{"compound": "water-solvated [ZrCl4(H2O)2] complex", "system": "octahedral, spin multiplicity 1", "method": "ωB97M-V/SMD//B3LYP-D4 with no outer waters", "intrinsic atomic orbital (IAO) charge of the Zr atom [e]": 1.30, "average Cl ligand charge (IAO) [e]": -0.43, "average H2O ligand charge (IAO) [e]": 0.22, "net atomic charge of the most positive H from IAO population analysis [e]": 0.452}
{"compound": "a single Co adatom on one layer of pseudomorphic W on Mo(110)", "method": "transition-state theory on PBEsol with r²SCAN+rVV10's prefactor", "remark": "not checked against measurements; functionals disagree on its spin; the added element's arrangement is assumed", "adatom hop rate per path along the easy diffusion direction at 25 °C [s⁻¹]": 41, "adatom hop rate per path along the easy diffusion direction at 100 °C [s⁻¹]": 6200, "adatom hop rate per path along the easy diffusion direction at 250 °C [s⁻¹]": 1.9e+06, "adatom hop rate per path along the easy diffusion direction at 400 °C [s⁻¹]": 4.5e+07}
{"compound": "glassy Ga2O3", "system": "O atom (neighbours Ga at 1.84 Å (which has 4 O), Ga at 1.89 Å (4 O), Ga at 2.01 Å (6 O)), defect-free, melt-quenched sample 3, broadened by 1 eV, energy scale aligned to the experimental peak of ZnO", "method": "LAK with a full core hole on r²SCAN geometries", "remark": "such values missed their lab check; a learned potential made the glass", "oxygen K-edge XAS onset (0.25 Mb cross-section threshold) [eV]": 532.71, "absorption-weighted mean photon energy ⟨E⟩ at the O K edge from 528 to 548 eV [eV]": 538.89, "photon energy of the 1st of 4 absorption maxima at the oxygen K edge [eV]": 534.8, "energy of the 2nd of 4 peaks in the O K-edge XANES [eV]": 536.8, "O K-edge absorption peak energy (3rd of 4 peaks) [eV]": 538.6, "location of the 4th of 4 maxima in the O K-edge absorption cross-section [eV]": 545.2}
{"compound": "hexagonal zinc oxide", "space_group": "P6_3mc", "system": "Mg_Zn at the (11-20) prismatic stacking fault, 1/2[1-101] translation, in the 0 charge state", "method": "r²SCAN", "remark": "not checked against measurements", "E_seg at the site nearest the fault plane, negative for binding [eV]": 0.039, "minimum segregation energy among sites near the fault, negative if attractive [eV]": -0.016}
{"compound": "BOC(CH3)(CHC(CH3)(O))* on Ir(211)", "method": "rev-vdW-DF2", "total net Bader charge summed over the adsorbate atoms [e]": 0.07, "adsorption-induced work function change at a coverage of one adsorbate per 1.09 nm² [eV]": -1.17, "highest harmonic wavenumber of the adsorbate [cm-1]": 3063}
{"compound": "the gas-phase ion-pair formation e⁻ + C2F3 → CF2⁻ + CF⁺ + e⁻", "system": "parent molecule: trifluorovinyl radical", "method": "r²SCAN-D4//ωB97X-D3(BJ)", "remark": "not checked against measurements", "thermodynamic threshold energy at 0 K [eV]": 12.19}
{"compound": "gaseous Sn(OH)(dmamp)⁻", "system": "doublet, rearranged, anion of: (1-dimethylamino-2-methyl-2-propoxo)(hydroxo)tin", "method": "ωB97X-D3(BJ)", "ZPE [eV]": 5.746}
{"compound": "amorphous In-Ga-Zn oxide (In:Ga:Zn = 5:1:3)", "system": "In atom (bonded to 6 O; 2.76 Å from the defect) at interstitial H (charge +1; as a hydroxyl; nearest metals Zn at 2.4 Å, In at 2.6 Å, Ga at 2.6 Å, In at 2.8 Å and In at 3.1 Å)", "method": "r²SCAN", "remark": "such values missed their lab check, which had only other elements; a learned potential made the glass", "C_Q(¹¹⁵In) [MHz]": 265, "EFG asymmetry parameter η": 0.34}
{"compound": "gas-phase reaction between ReF6 and atomic H yielding ReF5 and HF by abstraction", "method": "ωB97M-V//ωB97X-D3(BJ)", "quantum tunnelling correction factor at 100 °C from the Eckart model for the highest transition state": 3.9, "quantum tunnelling correction factor at 200 °C from the Eckart model for the highest transition state": 2.3, "quantum tunnelling correction factor at 300 °C from the Eckart model for the highest transition state": 1.7, "quantum tunnelling correction factor at 400 °C from the Eckart model for the highest transition state": 1.5}
{"compound": "Co + Nb system (two neutral atoms in free space)", "system": "lowest electronic state found, head-on collision, vs. center-of-mass energy", "method": "scalar-relativistic CCSD(T)", "remark": "not checked against measurements", "distance of closest approach at 100 eV [Å]": 0.996, "distance of closest approach at 300 eV [Å]": 0.796, "distance of closest approach at 1000 eV [Å]": 0.598, "distance of closest approach at 3000 eV [Å]": 0.4174}
{"compound": "Ti(N(CH3)2)4 adsorbed on Si-terminated C54-TiSi2(111) precovered with 17.6 Ti per nm²", "system": "1.82 nm² cell", "method": "RPBE//rev-vdW-DF2", "remark": "the same calculation in rev-vdW-DF2 missed its lab check on clean surfaces; the program warned about an electronic state", "adsorption energy E_ads (negative = bound) [eV]": -0.69}
{"compound": "the gas-phase dissociation C5F10O → CF3C(O)C(CF3)2 + F", "system": "parent molecule: perfluoro(3-methyl-2-butanone)", "method": "r²SCAN-D4//ωB97X-D3(BJ)", "remark": "not checked against measurements", "energy required to break the bond at T = 0 K [eV]": 4.22}
{"compound": "zinc blende SiGe", "system": "Si vacancy defect paired with C replacing Si (Vac_Si–C_Si), chemically ordered alloy, total spin moment of 0 μ_B in the 0 charge state and 1 μ_B in the -1 charge state", "method": "DD-r²SCAN", "remark": "the same atoms are lower as another defect; the spin is unsure; a lower electronic state was found; such barriers missed their lab check, and real ones can be far lower", "Marcus barrier for hole capture in charge state -1 [eV]": 0.05}
{"compound": "hexagonal lanthanum oxide", "space_group": "P-3m1", "system": "Sc replacing La (Sc_La), lowest formation energy configuration for each q", "method": "r²SCAN", "remark": "not checked against measurements", "relaxation volume in charge state 0 [Å3]": -5.6, "formation energy sensitivity to equibiaxial tensile strain in the (001) plane for the defect with charge 0, ∂E_form/∂ε [meV/%]": 126, "slope of defect formation energy vs. axial tensile strain, uniaxial stress in the [100] direction, q = 0 [meV/%]": 24}
{"compound": "Br⁻ + GeI3⁺ ion-pair channel of gas-phase GeBrI3 under electron impact", "method": "CCSD(T)//ωB97X-D3(BJ)", "remark": "not checked against measurements", "thermodynamic threshold energy at 0 K [eV]": 7.21}
{"compound": "initially bare anatase TiO2(101), after replacing 7.8 O per nm² by S", "system": "1.16 nm² cell", "method": "HSE06//r²SCAN+rVV10", "highest occupied state of the slab's upper half relative to the vacuum level [eV]": -6.93, "lowest unoccupied state in the upper half of the slab, referenced to the vacuum level [eV]": -5.41}
{"compound": "wurtzite Al0.67Sc0.33N(0001) capacitor with short-circuited Al(111) electrodes", "system": "12 cation layers, cation-ordered alloy with the minority species in zigzag chains, face-centered cubic Al strained into lattice match with the film, sharp-interface monodomain model, layers indexed from the interface at the tail of P", "method": "r²SCAN+rVV10", "remark": "not checked against measurements; an electrode reconstructed", "average Bader charge of the cations in cation plane 1 [e]": 2.22, "average Bader charge of the cations in cation plane 2 [e]": 2.23, "average Bader charge of the cations in cation plane 3 [e]": 2.22, "average Bader charge of the cations in cation plane 4 [e]": 2.23, "average Bader charge of the cations in cation plane 5 [e]": 2.23, "average Bader charge of the cations in cation plane 6 [e]": 2.23}
{"compound": "gas-phase reaction VCl4 + NH3 → VCl3(NH2) + HCl", "method": "ωB97M(2)//PBE0-D3(BJ)", "remark": "not checked against measurements; the barrier from the reactants' complex may be much higher", "one-step enthalpic barrier at 298 K, measured from the isolated reactants [kJ/mol]": 77.2}
{"compound": "gas-phase dissociation TaCl5(py)⁺ → TaCl4(py) + Cl⁺", "system": "py: pyridine", "method": "ωB97M-V//ωB97X-D3(BJ)", "remark": "not checked against measurements", "E_diss at 0 K [eV]": 7.13}
{"compound": "Hf2Si2O5N2 with an amorphous structure", "system": "reaction Si-N + H2O → Si-OH + H-N of one molecule with one Si-N bond, minimum encountered when sampling such bonds", "method": "r²SCAN on r²SCAN+rVV10 geometries", "remark": "barely checked against measurements; a learned potential made the glass; probably about 0.2 eV too low, to judge by coupled cluster on molecules; the search is unsure in glasses with a metal", "transition-state energy relative to the gas-phase molecule and pristine glass [eV]": -0.01}
{"compound": "the reaction AlH(CH3)2* → Al(CH3)2* + H* on Al/Sc-terminated Al3Sc(111) precovered with 16.4 Al per nm²", "system": "1.16 nm² cell", "method": "optB88-vdW//rev-vdW-DF2", "remark": "this method puts whole depositions too far uphill; the surface itself rearranges; the layer rearranges into a lower form than its reference; an adsorbed state may be short-lived", "energy of reaction with all species adsorbed separately [eV]": 0.19}
{"compound": "a-Si3N4 with 4.3 NH2/nm² and 4.3 NH/nm²", "system": "reaction N-H* + MoOF4 → N-MoOF3* + HF at a full inhibitor layer of acetic acid (bound by AcOH + NH2* → C2H3O2* + NH3; 4.3 per nm²), less one molecule per cell,, 1.16 nm² periodic slab, gas held at 10 Pa", "method": "transition-state theory on optB88-vdW//r²SCAN+rVV10", "remark": "not checked against measurements; its edge-sharing tetrahedra may be unusually reactive; one patch of a glass that a learned potential made; the slab has a lower form; with estimated vibrations", "Arrhenius activation energy E_a with the adsorbed state as initial state, T = 400 °C [eV]": 1.15, "log k (base 10, k in s⁻¹) for the surface reaction from the adsorbed state at 400 °C": 4.6, "common logarithm of the rate coefficient for the reverse process (per second) at 400 °C": 6.9, "−k_B d ln k_des/d(1/T) of the gaseous product at 400 °C [eV]": 0.45, "common logarithm of k_des in s⁻¹ for the volatile product at 400 °C": 10.8, "log10 of the reaction probability per surface collision at 400 °C": -3.3}
{"compound": "Ge–O bond cleavage in GeH(GeH3)2–OH (germanium cluster model) by H3PO4 in aqueous solution", "system": "3 additional explicit water molecules, 1 M etchant, associative mechanism", "method": "ωB97M-V/SMD//B3LYP-D4", "remark": "this method missed its lab check", "reactant complex (RC) electronic energy relative to infinitely separated reactants [kJ/mol]": -50.3, "electronic energy of the adduct intermediate relative to the separated reactants [kJ/mol]": -48.3, "relative electronic energy of the product complex (separated reactants set to zero) [kJ/mol]": -72.9}
{"compound": "4H-silicon carbide", "system": "B replacing Si paired with B replacing C (B_Si–B_C), 4H polytype, charge -1, spin 1/2, on the hexagonal site of Si and the quasi-cubic site of C, about Cs symmetry, nucleus: Si with 4 C at 1.88 to 1.90 Å, 4.65 Å from the atom with the most spin, mean of 2 alike", "method": "PBEsol on HSE06 geometries", "remark": "the isotropic part lacks core polarization", "²⁹Si isotropic hf coupling (A_xx + A_yy + A_zz)/3 [MHz]": -21.1, "²⁹Si dipolar hyperfine coupling T (A∥ = a_iso + 2T) [MHz]": -3.88}
{"compound": "O vacancy near the amorphous HfO2/amorphous InGa3Zn2O8 interface", "system": "distance to interface 2 = 1.7 Å, in a-InGa3Zn2O8, nearest neighbors 2 × Ga, 1 × In, 1 × Zn", "method": "HSE", "remark": "one site in one model; one charge is only metastable; the glass itself may hold the carrier; a nearby site is lower; a lower state of another sort isn't counted; includes a wider rearrangement of the stack; not converged with the cell's size; a lower structure may be missing; this method missed its lab check", "+2/0 CTL referenced to the VBM of amorphous InGa3Zn2O8 [eV]": 2.90, "energy from the +2/0 transition level up to the amorphous InGa3Zn2O8 CBM [eV]": -0.04, "+2/0 CTL referenced to the VBM of amorphous HfO2 [eV]": 2.79, "energy from the +2/0 transition level up to the amorphous HfO2 CBM [eV]": 2.77}
{"compound": "In-Ga-Zn oxide (amorphous, 2:1:1 metal atomic ratio)", "system": "In atom (bonded to 5 O; 3.98 Å from the defect) at an O vacancy holding one H (charge +1; as H on metal; the missing O was bonded to 3 In and 1 Zn; nearest metals Zn at 1.9 Å, In at 2.1 Å, In at 2.5 Å, In at 2.6 Å and Zn at 3.5 Å)", "method": "HSE06 on r²SCAN geometries", "remark": "such values missed their lab check, which had only other elements; a learned potential made the glass", "C_Q(¹¹⁵In) [MHz]": -176}
{"compound": "AlN(0001), with three F for every four top Al atoms", "system": "surface F atom (bonded to Al; 0.2 Å below the adsorbate-free surface's top heavy atom) beside reacted HCl (split into Cl (on Al) and H (on F)), coverage 1.00 per nm²", "method": "PBEsol ΔSCF on r²SCAN+rVV10 geometries", "remark": "its lab check passed, but had no case like this; the slab has an unscreened polarization field; the slab's own field lowers the top's lines by roughly 0.55 eV against the substrate's; other products may be lower", "binding energy E_b of the fluorine 1s level with respect to the vacuum level of the surface without adsorbates (calibrated to one measured line) [eV]": 690.81}
{"compound": "diamond cubic silicon", "system": "interstitial H paired with interstitial Fe (H_i–Fe_i), charge state +2, total spin 3/2, point group approx. Cs", "method": "PBEsol on HSE06 geometries", "total net spin on iron atoms [electrons]": 2.00, "total net spin on hydrogen atoms [electrons]": 0.00, "total net spin on silicon atoms [electrons]": 1.01}
{"compound": "Co vacancy on Si-terminated fluorite CoSi2(311)", "system": "ideal bulk truncation, energetically most favorable termination", "method": "RPBE", "remark": "not checked against measurements; a lower form of the defect may exist; may depend on the cell's size; this ideal face wouldn't be stable in equilibrium", "effective formation energy for the stoichiometric composition of the bulk at 300 °C, relative to that bulk [eV]": -0.15}
{"compound": "H_i in a-Ga-Zn-O (Ga:Zn = 5:1)", "system": "structure 4, 174 atoms per cell", "method": "HISS", "remark": "a learned potential made the glass; the activation energy is too high, to judge by measurements", "macroscopic migration barrier, highest saddle on the easiest long-range path minus deepest-site energy, q = +1 [eV]": 1.74}
{"compound": "a-HfO2 slab with 6.7 surface OH per nm²", "system": "full inhibitor layer of pinacolborane (bound by HBpin + H* → BC6H12O2* + H2), 1.19 nm² surface unit cell, packing density 3.3 molecules/nm²", "method": "r²SCAN+rVV10", "remark": "one patch of a glass that a learned potential made; sensitive to the site; the full layer is bonded otherwise than a lone molecule", "vacuum-aligned highest occupied level of the slab [eV]": -5.00, "E_CBM − E_vac of the slab [eV]": -0.72}
{"compound": "the reaction W(CH3NCH2)* → W* + CH3NCH2* on W(110)", "method": "harmonic transition-state theory on r²SCAN+rVV10//rev-vdW-DF2", "remark": "the same calculation in rev-vdW-DF2 missed its lab check on barriers", "log10 of the rate constant of the forward reaction in s⁻¹ at 200 °C": 6.6, "log10 of the rate constant of the forward reaction in s⁻¹ at 300 °C": 7.8, "log10 of the rate constant of the forward reaction in s⁻¹ at 400 °C": 8.6, "log10 of the reverse rate coefficient in s⁻¹ per surface site at 300 °C, for unit coverages of the reacting species": 4.3}